formula; system; functional; remark; result
underdense amorphous InGaZnO4 of density 5.53 g/cm³; O atom (bonded to 3 In and 1 Ga at 1.78 to 2.43 Å), defect-free, quenched sample 3; r2SCAN; "such values missed their lab check; a learned potential made the glass"; "oxygen-17 quadrupolar coupling C_Q -3.46 MHz; quadrupole asymmetry parameter η 0.04"
amorphous oxide of Ga and Zn in the atomic ratio 1:5; "O atom (bonded to 1 Ga and 3 Zn; 3.38 Å from the defect) at an O vacancy (charge +2; the missing O was bonded to 1 Ga and 2 Zn; nearest metals Zn at 2.3 Å, Zn at 2.6 Å, Zn at 2.7 Å, Zn at 2.7 Å and Ga at 3.1 Å)"; r2SCAN; "such values missed their lab check; a learned potential made the glass; includes a lasting rearrangement of the glass"; "oxygen-17 quadrupolar coupling C_Q -3.31 MHz; quadrupole asymmetry parameter η 0.25"
amorphous In-Ga-Zn oxide (In:Ga:Zn = 4:2:3); "O atom (bonded to 3 In; 2.65 Å from the defect) at interstitial H (charge +1; as a hydroxyl; nearest metals In at 2.6 Å, In at 2.6 Å, In at 2.7 Å, Ga at 2.8 Å and In at 3.0 Å)"; r2SCAN; "such values missed their lab check; a learned potential made the glass"; "oxygen-17 quadrupolar coupling C_Q 5.73 MHz; quadrupole asymmetry parameter η 0.30"
a-InGaZnO (In:Ga:Zn = 3:1:2); O atom (bonded to 1 In and 2 Ga at 1.82 to 2.17 Å), defect-free, quenched sample 5; r2SCAN; "such values missed their lab check; a learned potential made the glass"; "oxygen-17 quadrupolar coupling C_Q 5.20 MHz; quadrupole asymmetry parameter η 0.15"
a-InGaZnO (In:Ga:Zn = 1:1:4); "O atom (bonded to 1 In, 1 Ga and 1 Zn; to 1 In, 1 Ga and 2 Zn without the defect; 2.87 Å from the defect) at an O vacancy holding two H (charge +2; as one H on metal and a hydroxyl; the missing O was bonded to 1 In and 3 Zn; nearest metals Zn at 1.9 Å, Zn at 2.0 Å, Zn at 2.4 Å, In at 2.6 Å and Ga at 3.1 Å)"; LAK on r²SCAN geometries; "such values missed their lab check; a learned potential made the glass"; oxygen-17 quadrupolar coupling C_Q 4.05 MHz
amorphous oxide of In and Ga in the atomic ratio 3:1; "O atom (bonded to 3 In and 1 Ga; 3.98 Å from the defect) at interstitial H (charge -1; as H on metal; nearest metals In at 1.8 Å, In at 1.9 Å, Ga at 3.1 Å, In at 3.2 Å and In at 3.4 Å)"; LAK on r²SCAN geometries; "such values missed their lab check; a learned potential made the glass; usually not the lowest form at this charge; includes a lasting rearrangement of the glass"; oxygen-17 quadrupolar coupling C_Q -2.38 MHz
a-InGaZnO (In:Ga:Zn = 2:1:1); "O atom (bonded to 2 In and 2 Zn; 3.62 Å from the defect) at an O vacancy holding one H (charge -1; as H on metal; the missing O was bonded to 2 In and 2 Zn; nearest metals Zn at 1.5 Å, In at 2.1 Å, In at 2.2 Å, Zn at 2.4 Å and In at 3.4 Å)"; LAK on r²SCAN geometries; "such values missed their lab check; a learned potential made the glass; it may ionize in a larger cell; metals trap two of the electrons, and in HSE06 such forms are almost never as stable as charge +1"; oxygen-17 quadrupolar coupling C_Q 2.63 MHz
a-InGaZnO (In:Ga:Zn = 1:4:1); "O atom (bonded to 1 In and 2 Ga; 2.83 Å from the defect) at an O vacancy (charge +2; the missing O was bonded to 1 In and 2 Ga; nearest metals Ga at 2.4 Å, In at 2.5 Å, Ga at 2.9 Å, Ga at 2.9 Å and Ga at 3.3 Å)"; LAK on r²SCAN geometries; "such values missed their lab check; a learned potential made the glass"; oxygen-17 quadrupolar coupling C_Q 4.37 MHz
amorphous-phase In2O3; "O atom (of a hydroxyl; neighbours In at 2.19 Å (which has 5 O), In at 2.25 Å (5 O), In at 2.54 Å (6 O); H at 0.978 Å; 0.98 Å from the defect) at interstitial H (charge +1; as a hydroxyl; nearest metals In at 2.6 Å, In at 2.6 Å, In at 2.6 Å, In at 3.1 Å and In at 3.5 Å)"; HSE06 on r²SCAN geometries; "such values missed their lab check; a learned potential made the glass"; "oxygen-17 quadrupolar coupling C_Q -5.30 MHz; quadrupole asymmetry parameter η 0.85"
amorphous In-Ga-Zn oxide (In:Ga:Zn = 5:1:6); "O atom (bonded to 2 In and 2 Zn; 2.78 Å from the defect) at an O vacancy holding one H (charge -1; as H on metal; the missing O was bonded to 1 In, 1 Ga and 2 Zn; nearest metals Zn at 2.0 Å, In at 2.1 Å, Zn at 2.3 Å, Ga at 2.4 Å and Zn at 2.9 Å)"; r2SCAN; "such values missed their lab check; a learned potential made the glass; it may ionize in a larger cell; metals trap two of the electrons, and in HSE06 such forms are almost never as stable as charge +1"; "oxygen-17 quadrupolar coupling C_Q 1.68 MHz; quadrupole asymmetry parameter η 0.86"
a-InGaZnO (In:Ga:Zn = 5:1:3); "O atom (bonded to 2 In, 1 Ga and 1 Zn; 3.17 Å from the defect) at interstitial H (charge +1; as a hydroxyl; nearest metals In at 2.5 Å, In at 2.7 Å, Zn at 2.8 Å, In at 2.9 Å and In at 3.0 Å)"; LAK on r²SCAN geometries; "such values missed their lab check; a learned potential made the glass"; oxygen-17 quadrupolar coupling C_Q 2.93 MHz
a-InGaZnO (In:Ga:Zn = 1:3:6); "O atom (bonded to 1 Ga and 3 Zn; 2.99 Å from the defect) at interstitial H (charge -1; as H on metal; nearest metals Zn at 1.7 Å, In at 1.9 Å, Zn at 2.8 Å, Zn at 2.9 Å and Zn at 3.2 Å)"; HSE06 on r²SCAN geometries; "such values missed their lab check; a learned potential made the glass; usually not the lowest form at this charge"; oxygen-17 quadrupolar coupling C_Q 4.65 MHz
amorphous oxide of In and Ga in the atomic ratio 1:5; "O atom (bonded to 3 In; 3.94 Å from the defect) at interstitial H (charge +1; as a hydroxyl; nearest metals Ga at 2.5 Å, Ga at 2.5 Å, Ga at 2.7 Å, Ga at 2.8 Å and Ga at 3.1 Å)"; HSE06 on r²SCAN geometries; "such values missed their lab check; a learned potential made the glass"; oxygen-17 quadrupolar coupling C_Q 5.92 MHz
amorphous In-Ga oxide (In:Ga = 1:1); "O atom (bonded to 1 In and 2 Ga; 3.98 Å from the defect) at an O vacancy holding two H (charge 0; as two H on metals; the missing O was bonded to 2 In and 1 Ga; nearest metals Ga at 1.9 Å, In at 2.1 Å, In at 2.2 Å, Ga at 3.6 Å and In at 3.7 Å)"; r2SCAN; "such values missed their lab check; a learned potential made the glass"; "oxygen-17 quadrupolar coupling C_Q 5.08 MHz; quadrupole asymmetry parameter η 0.43"
amorphous oxide of In and Zn in the atomic ratio 1:3; "O atom (bonded to 1 In and 4 Zn; 3.57 Å from the defect) at an O vacancy (charge 0; the missing O was bonded to 2 In and 2 Zn; nearest metals Zn at 1.6 Å, Zn at 1.8 Å, In at 1.9 Å, In at 2.8 Å and Zn at 2.9 Å)"; HSE06 on r²SCAN geometries; "such values missed their lab check; a learned potential made the glass"; oxygen-17 quadrupolar coupling C_Q -1.32 MHz
amorphous Ga-Zn oxide (Ga:Zn = 1:2); O atom (bonded to 2 Ga and 1 Zn at 1.86 to 2.00 Å), defect-free, quenched sample 1; LAK on r²SCAN geometries; "such values missed their lab check; a learned potential made the glass"; oxygen-17 quadrupolar coupling C_Q 4.72 MHz
amorphous oxide of Ga and Zn in the atomic ratio 5:1; O atom (bonded to 2 Ga at 1.77 to 1.79 Å), defect-free, quenched sample 1; HSE06 on r²SCAN geometries; "such values missed their lab check; a learned potential made the glass"; oxygen-17 quadrupolar coupling C_Q 5.73 MHz
a-InGaZnO (In:Ga:Zn = 2:2:1); O atom (bonded to 4 In at 2.09 to 2.22 Å), defect-free, quenched sample 8; HSE06 on r²SCAN geometries; "such values missed their lab check; a learned potential made the glass"; oxygen-17 quadrupolar coupling C_Q 1.44 MHz
amorphous oxide of In and Ga in the atomic ratio 2:1; "O atom (bonded to 3 Ga; to 1 In and 2 Ga without the defect; 3.23 Å from the defect) at interstitial H (charge +1; as a hydroxyl; nearest metals Ga at 2.3 Å, Ga at 2.5 Å, In at 2.7 Å, In at 3.1 Å and In at 3.3 Å)"; HSE06 on r²SCAN geometries; "such values missed their lab check; a learned potential made the glass; includes a lasting rearrangement of the glass"; oxygen-17 quadrupolar coupling C_Q 5.72 MHz
a-InGaZnO (In:Ga:Zn = 3:1:1); "O atom (bonded to 3 In and 1 Zn; 3.06 Å from the defect) at an O vacancy (charge 0; the missing O was bonded to 2 In and 1 Ga; nearest metals Ga at 1.6 Å, In at 1.9 Å, In at 2.6 Å, In at 3.5 Å and In at 3.7 Å)"; HSE06 on r²SCAN geometries; "such values missed their lab check; a learned potential made the glass; it may ionize in a larger cell"; oxygen-17 quadrupolar coupling C_Q 3.49 MHz
a-InGaZnO (In:Ga:Zn = 2:1:2); "O atom (bonded to 1 In, 1 Ga and 2 Zn; 3.93 Å from the defect) at interstitial H (charge -1; as a hydroxyl; nearest metals Zn at 2.4 Å, In at 2.5 Å, Zn at 2.7 Å, Zn at 2.7 Å and In at 2.9 Å)"; r2SCAN; "such values missed their lab check; a learned potential made the glass; metals trap two of the electrons, and in HSE06 such forms are almost never as stable as charge +1; includes a lasting rearrangement of the glass"; "oxygen-17 quadrupolar coupling C_Q 1.23 MHz; quadrupole asymmetry parameter η 0.61"
amorphous Ga2O3; "O atom (bonded to 3 Ga; 3.31 Å from the defect) (the lower in coupling of 2 such) at an O vacancy holding one H (charge -1; as H on metal; the missing O was bonded to 3 Ga; nearest metals Ga at 1.7 Å, Ga at 1.9 Å, Ga at 2.3 Å, Ga at 3.4 Å and Ga at 3.6 Å)"; r2SCAN; "such values missed their lab check; a learned potential made the glass; metals trap two of the electrons, and in HSE06 such forms are almost never as stable as charge +1"; "oxygen-17 quadrupolar coupling C_Q 5.29 MHz; quadrupole asymmetry parameter η 0.53"
a-InGaZnO (In:Ga:Zn = 1:3:2); "O atom (bonded to 2 Ga and 1 Zn; to 3 Ga and 1 Zn without the defect; 3.03 Å from the defect) at an O vacancy holding one H (charge -1; as H on metal; the missing O was bonded to 2 In, 1 Ga and 1 Zn; nearest metals In at 2.0 Å, In at 2.2 Å, Ga at 2.2 Å, Zn at 2.3 Å and Ga at 3.5 Å)"; r2SCAN; "such values missed their lab check; a learned potential made the glass; metals trap two of the electrons, and in HSE06 such forms are almost never as stable as charge +1"; "oxygen-17 quadrupolar coupling C_Q -4.24 MHz; quadrupole asymmetry parameter η 0.48"
a-InGaZnO (In:Ga:Zn = 2:1:3); "O atom (bonded to 2 In and 2 Zn; to 3 In and 1 Zn without the defect; 3.75 Å from the defect) at interstitial H (charge +1; as a hydroxyl; nearest metals In at 2.3 Å, Zn at 2.5 Å, In at 2.6 Å, Zn at 3.0 Å and In at 3.1 Å)"; HSE06 on r²SCAN geometries; "such values missed their lab check; a learned potential made the glass"; oxygen-17 quadrupolar coupling C_Q 2.99 MHz
amorphous In-Ga-Zn oxide (In:Ga:Zn = 1:1:2); "O atom (bonded to 1 In, 1 Ga and 2 Zn; 2.65 Å from the defect) at an O vacancy (charge 0; the missing O was bonded to 1 In, 1 Ga and 1 Zn; nearest metals Ga at 1.4 Å, In at 1.8 Å, Zn at 2.4 Å, Zn at 3.2 Å and Zn at 3.3 Å)"; HSE06 on r²SCAN geometries; "such values missed their lab check; a learned potential made the glass"; oxygen-17 quadrupolar coupling C_Q -3.51 MHz